Simulation summary

We ran r2SCAN+rVV10 on Bi2AsS2 (C2/m) and found that its elastic stiffness C46 is 2.7 GPa.